First-principles data

We ran r²SCAN on an O atom (bonded to 1 In, 2 Ga and 1 Zn at 1.89 to 2.13 Å) in a-In–Ga–Zn–O with cation ratio In:Ga:Zn = 3:2:1 (defect-free, quenched sample 8) (remark: such values missed their lab check; a learned potential made the glass) and found that its ¹⁷O quadrupole coupling constant (C_Q) is -2.71 MHz and its η (EFG) is 0.71.

When BHCl2* → BCl2* + H* on Rh(100) is calculated with rev-vdW-DF2 (remark: not checked against measurements), the surface reaction energy ΔE, each adsorbate in its own cell is -0.28 eV.

When the reaction Hf(NH3)I* → Hf(NH3)* + I* on Hf/N-terminated HfN(100) is calculated with optB88-vdW//rev-vdW-DF2 (remark: the same calculation in rev-vdW-DF2 missed its lab check; the top lies below the separated reactants or products), the E_TS − E_IS, with the adsorbed reactant as initial state is 0.30 eV.

When nickel replacing zirconium (Ni_Zr) in baddeleyite (zirconia) (charge 0, spin 1, about C1 symmetry, nucleus: Ni with 6 O at 1.86 to 2.18 Å, part of the defect and with the most spin) is calculated with r2SCAN on HSE06 geometries (remark: transition-metal guests' couplings missed their lab check; a lower, rearranged state exists; the orbital term is left out, and may be large), the ⁶¹Ni anisotropic hyperfine coupling (A_∥ − A_iso)/2 is -32.0 MHz.

We ran r²SCAN on polar orthorhombic (Pca21) ZrO2 with Mg on 6.25% of the cation sites and Ta on 12.5% of the cation sites (stress-free, one quasi-random Zr26Ta4Mg2O64 cell, uniform polarization reversal with the polar and spacer layers swapping roles) (remark: not checked against measurements; another path to the same state is lower) and found that its ferroelectric switching energy barrier is 42.5 meV per formula unit.

When a recoil event initiated on the nitrogen sublattice of boron nitride (BN) (hexagonal BN structure, bonded to 3 B, 192-atom cell at 0 K, at r2SCAN+rVV10's lattice, kicked about 3° off [10-10], 57° from pointing at a bonded neighbour, on a line that passes 0.1 Å from the B atom 2.9 Å ahead, one trajectory after a recoil of 32.6 eV) is calculated with r2SCAN molecular dynamics, the kinetic energy of the primary knock-on atom at 27.13 fs is 1.67 eV, the kinetic energy of the primary knock-on atom at 38.39 fs is 0.43 eV, the kinetic energy of the primary knock-on atom at 58.36 fs is 0.60 eV, the kinetic energy of the primary knock-on atom at 88.23 fs is 0.66 eV, the kinetic energy of the primary knock-on atom at 131.4 fs is 0.04 eV and the kinetic energy of the primary knock-on atom at 195.87 fs is 0.12 eV.

We ran r²SCAN on the hydrogen-zinc pair (H_i–Zn_Al) in α-alumina (R-3c) (net spin 1 μB at charge -1 and 0 μB at charge -2) (remark: one charge is never the lowest (negative U); the pair isn't bound at some charges; such barriers missed their lab check, and real ones can be far lower) and found that its height of the crossing point above the initial-state minimum in the configuration coordinate diagram, electron capture at q = -1 is 0.06 eV, its electron capture barrier from Marcus theory (initial charge state -1) is 0.06 eV, its classical hole trapping barrier from configuration-coordinate potential energy curves, defect charge -2 before capture is 1.60 eV and its E_b (Marcus), hole capture, q = -2 is 0.87 eV.

When an isolated slab with 5 metal-atom layers built from bulk antipolar Pbca Hf0.5Zr0.5O2 in the (211) orientation (indexed on a 10.0 × 5.2 × 5.1 Å cell, Hf and Zr in alternate planes, with 8 H2O taken up on each face per 90 Å² cell) is calculated with r2SCAN+rVV10 (remark: not checked against measurements; some molecules are loosely bound and turn easily; sensitive to the arrangement of H), the vacuum-level difference ΔE_vac between the two sides (absolute value) is 0.42 eV.

We ran rev-vdW-DF2 on the band of the bend of OH bonded to two Hf (mixed with the antisymmetric Hf-O stretch of OH bonded to two Hf; symmetric Hf-O stretch of OH bonded to two Hf; the 4th highest in wavenumber of 5 such; one mode per cell) at the reacting site before the step O-H* + HfCl4 → O-HfCl3* + HCl on OH-terminated monoclinic HfO2(001) (7.6 bridging OH nm⁻²) (1.1 nm² cell) (remark: not checked against measurements; less sure, as it couples to atoms that were held) and found that its infrared intensity per cell for polarization perpendicular to the surface is 0.9 km/mol.

When an O atom (in C3H9O4Si; bonded to O and C) of the adsorbed product of the step O-SiHMe(OEt)* + O3 → O-SiH(OEt)(OOOMe)* (earlier: SiHMe(OEt)2 binds at O-H and loses OEt as EtOH) on α-cristobalite SiO2(101) with 4.9 single silanols per nm² (coverage 0.61 per nm²) is calculated with r2SCAN on r2SCAN+rVV10 geometries (remark: the product may have lower forms), the Bader atomic charge q(O) in the electronic ground state is -0.53 e.

We ran DD-r2SCAN on Rh on Ga's site in β-Ga2O3 (C2/m) (on the Ga site with 6 O neighbours at a mean 2.00 Å, net spin 2 μB at charge +2 and 1 μB at charge +1) and found that its mass-weighted lattice relaxation ΔQ between the +2 and +1 charge states is 1.51 amu^½ Å and its peak atomic displacement for the +2/+1 charge-state pair is 0.08 Å.

We ran rev-vdW-DF2 on r2SCAN+rVV10 geometries on the reaction Si-O + NH3 → Si-NH2 + H-O of one molecule with one Si-O bond in glassy HfSiO4 (at one 1.6 Å bond picked for a low transition state, with the attacked Si bonded to 4 O, and the leaving O to 2 Si at an angle of 130° to the bond) (remark: the same calculation in r2SCAN+rVV10 missed its lab check on reaction energies; a learned potential made the glass; the search is unsure in glasses with a metal; the attacked bond doesn't fully break) and found that its ΔE_r with respect to the isolated gas molecule and the empty glass host (exothermic if < 0) is -0.30 eV.

We ran r2SCAN with HSE06 band edges on tin replacing aluminum (Sn_Al) in ordered Ga0.75Al0.25P (P-43m) (an ordered alloy, with the pure elements as reservoirs) (remark: not checked against measurements) and found that its defect formation energy at mid-gap is 1.70 eV and its q minimizing the formation energy E_f(q) at E_F = E_g/2 above the VBM is 1 e.

When the aqueous complexation of [Cr(C2O4)(H2O)4]⁺ by C2O4²⁻ yielding [Cr(C2O4)2(H2O)2]⁻ + 2 H2O (ligand, in any protonation state: oxalate) is calculated with ωB97M-V/SMD//B3LYP-D4 with no outer waters (remark: this method missed its lab check; the method's mean absolute error on like measurements is 9.3 log units; a structure keeps a stray imaginary mode), the log₁₀ K_bind (25 °C) is 20.6 and the standard-state reaction Gibbs free energy (25 °C) is -117.4 kJ/mol.

When one Re atom on free-standing monolayer 1H-WS2 with two neighbouring empty S columns (where it lands, in a periodic sheet of 77 atoms) is calculated with r2SCAN+rVV10, the highest occupied molecular orbital (HOMO) energy with respect to the vacuum on the atom's side of the sheet is -5.16 eV and the LUMO energy relative to the vacuum level on the atom's side is -4.63 eV.

We ran r2SCAN on PBEsol geometries on randomly placed Rh atoms on Ni sites in NiAl (Pm-3m) (11.8 per 100 lattice sites, or 24% of the Ni sites) and found that its electronic density of states at the Fermi energy, N(E_F) is 0.45 states/(eV atom).

We ran rev-vdW-DF2 on the reaction SiH3Cl* → SiH2Cl* + H* on Si-terminated CoSi2(111) precovered with 9.9 Cl per nm² (1.12 nm² cell) (remark: this method missed its lab check on clean surfaces' barriers; the layer has a lower arrangement that the search missed; the surface itself rearranges; the layer rearranges into a higher form than its reference, and a lower one may exist; may include a further rebuilding of the surface; DFT didn't follow the whole path) and found that its E_TS − E(gas-phase reactant) is 1.35 eV.

We ran RPBE on r2SCAN geometries on La on Si's site in TiSi2 (Cmcm) (the lowest of the inequivalent sites) (remark: not checked against measurements) and found that its defect formation energy of dissolved La, chemical potentials fixed by bulk La and bulk Si is 3.61 eV.

When a surface Pt atom (bonded to 9 Pt, and to C and Ni of the adsorbate; 0.2 Å above the adsorbate-free surface's top heavy atom; one of 2 alike) beside the adsorbed product of the step Ni(CO)4 → Ni(CO)3* + CO* on Pt(111) (clean surface) (coverage 0.94 per nm²) is calculated with r2SCAN+rVV10 (remark: the program warned about the relaxation's electronic state; the product may have lower forms), the min. Pt-Pt bond distance is 2.74 Å, the length of the longest platinum–platinum bond is 2.94 Å, the bond length between surface Pt and adsorbate C is 1.96 Å and the bond length between surface Pt and adsorbate Ni is 2.55 Å.

We ran r2SCAN + transition-state theory on H_i in a-In-Ga-O (In:Ga = 3:1) (180-atom sample no. 8) (remark: a learned potential made the glass; not checked against measurements) and found that its hydrogen/deuterium diffusion coefficient ratio, D_H/D_D, at 100 °C is 2.0, its hydrogen/deuterium diffusion coefficient ratio, D_H/D_D, at 200 °C is 1.8 and its hydrogen/deuterium diffusion coefficient ratio, D_H/D_D, at 300 °C is 1.7.

When AlClI2* dissociating to AlClI* + I* on Al/Cu-terminated η2-CuAl(001) (b < c < a) is calculated with RPBE//rev-vdW-DF2, the E_TS − E_IS, with the adsorbed reactant as initial state is 0.33 eV and the E_TS − E(gas-phase reactant) is -1.11 eV.

When an O vacancy near the interface of amorphous Hf0.5Zr0.5O2 on amorphous SiO2 (0.3 Å into the amorphous Hf0.5Zr0.5O2 from interface 1, total charge +2, reaction: H in the O vacancy + H on a nearby anion → the vacancy + H2) is calculated with r²SCAN (remark: one path at one site in one model; may include a change elsewhere in the stack; not checked against measurements), the reaction energy ΔE_r (E_FS − E_IS) is 0.33 eV.

We ran r2SCAN+rVV10 on a C atom (in C4H12N2Sn; bonded to 3 H and N; one of 4 alike) of the adsorbed product of the step O-H* + O-Sn(NMe2)3* → (O)2Sn(NMe2)2* + HNMe2 (earlier: Sn(NMe2)4 binds at O-H and loses NMe2 as HNMe2) on a-InGaZnO4 (6.9 OH/nm²) (coverage 0.86 per nm²) (remark: one small patch, and a learned potential made the glass; the surface is metastable, as it has a lower form; the product may have lower forms) and found that its shortest C–H bond length is 1.09 Å, its longest C–H bond is 1.10 Å, its bond length d(C-N) is 1.45 Å and its height along the surface normal, measured from the adsorbate-free slab's topmost heavy atom is 2.7 Å.

We ran rev-vdW-DF2 on the dissociation of adsorbed Si3H8 into adsorbed SiH3SiH2SiH2 and H on the I-covered, Si-terminated Mo3Si(110) surface (5.9 I nm⁻²) (1.35 nm² cell) (remark: this method missed its lab check on clean surfaces' barriers; the barrier may be far too high, as the top wasn't joined to the reactant; getting through the layer probably has a higher barrier; no saddle, as the path falls straight to the products) and found that its ΔE from the separately adsorbed products to the top of the proposed path is 0.49 eV and its peak energy of the proposed reaction pathway with respect to the gaseous reactant is 0.50 eV.

When boron replacing nitrogen (B_N) in orthorhombic tantalum(V) nitride (on the 4c site with 4 Ta neighbours at a mean 2.14 Å, with chemical potentials relative to the elements of -1.73 eV for B and -1.02 eV for N) is calculated with r2SCAN with HSE06 band edges (remark: a lower state may be missing; not checked against measurements), the charge-state +4 formation energy (E_F at the VB maximum) is -3.41 eV.

When the ligand transfer F* + ZrCl4 → Cl* + ZrFCl3, which hands Cl to a top Li atom (originally bonded to 5 F) on LiF(100) (1.18 nm² cell) is calculated with r2SCAN+rVV10 (remark: this method missed its lab check on barriers; no saddle was found), the E_a from the adsorbed state is 1.09 eV.

We ran r2SCAN+rVV10//rev-vdW-DF2 on TiI4(ads) → TiI3(ads) + I(ads) on Al-terminated Al3Ti(110), CH3CH(CH2)CH3-precovered at 3.6 nm⁻² (1.4 nm² cell) (remark: the same calculation in rev-vdW-DF2 missed its lab check on clean surfaces' barriers; it may split as it lands) and found that its E_TS − E_IS, with the adsorbed reactant as initial state is 0.69 eV.

We ran HSE on C on N's site next to C on N's site in Si2N2O (Cmc21) (in its lowest form at each charge) (remark: the supercell may bias an open shell's anisotropy; not checked against measurements) and found that its lowest eigenvalue of the elastic dipole tensor in charge state 0 (positive for lattice expansion) is 5.7 eV, its intermediate eigenvalue of the elastic dipole tensor in charge state 0 (positive for lattice expansion) is 7.6 eV and its highest principal component of the elastic dipole tensor, P_max (charge state 0, positive for expansion of the host) is 12.5 eV.

When the reaction N-H* + In(NMe2)3 → N-In(NMe2)2* + HNMe2 (first ligand exchange) on (0001) face of β-Si3N4 bearing 6.0 NH2 and 6.0 NH per 100 Å² (1.50 nm² cell) is calculated with r2SCAN+rVV10, the top of the slab's occupied states referenced to vacuum before the step is -4.24 eV, the slab LUMO energy relative to vacuum before the reaction step is -0.54 eV and the Δμ_z per cell at the TS relative to the surface before reaction (z along the outward normal) is -0.19 e Å.

We ran PW6B95-D3(BJ)//ωB97X-D3(BJ) on the association complex formed by ReF6 and AlI3 in the gas phase before they exchange ligands to yield ReF5I and AlFI2 (doublet) (remark: not checked against measurements; strong spin-orbit coupling is left out) and found that its enthalpy relative to the separated reactants at 298 K is -45.4 kJ/mol.

We ran r²SCAN on O interstitial in amorphous In-Ga-Zn-O (In:Ga:Zn = 5:1:6) (at a site where it rests at charge 0 as a peroxide ion, with O bonded to Zn at 1.97 Å, Zn at 1.99 Å, and O bonded to In at 2.15 Å, In at 2.24 Å) (remark: a learned potential made the glass; not checked against measurements, and a related check on crystals missed; a single hole may be bound too weakly; one site in one model; includes a lasting rearrangement of the glass; a lower form of another sort isn't counted) and found that its E_CBM - E(2-/-) is 0.88 eV and its E(2-/-) - E_VBM is 0.22 eV.

When the abstraction B(CH3)3(g) + NH2(g) → B(CH2)(CH3)2(g) + NH3(g) is calculated with CCSD(T)//ωB97X-D3(BJ) (remark: the same calculation in ωB97M-V missed its lab check on activation energies), the doublet TS enthalpy relative to isolated reactants (T = 298 K) is 26.5 kJ/mol.